Computed values

* AlGa3P2As2 [Amm2, orthorhombic]: r2SCAN+D3(BJ)-ATM (remark: doubtful: it includes the strain energy of another functional's geometry) ΔHf -0.52 eV/atom
* AlIn6P5As2 [R3m, rhombohedral]: PET-OMat-S (machine-learned potential) ΔHf -0.27 eV/atom
* AgNaO2 [C2/c, monoclinic]: r²SCAN ΔHf -0.73 eV/atom
* V2MnO4 [Fd-3m, cubic]: r²SCAN (remark: not the ground state) ΔHf -2.45 eV/atom
* MoP [P-6m2]: RPA@r2SCAN ΔHf -0.67 eV/atom
* Ta2Nb2GeSi [P4mm, tetragonal]: optB86b-vdW ΔHf -0.37 eV/atom
* KLi2LaP2 [P-3m1]: r²SCAN ΔHf -1.06 eV/atom
* AuNiHf2 [P4mm, tetragonal]: WC (remark: doubtful: it includes the strain energy of another functional's geometry) ΔHf -0.42 eV/atom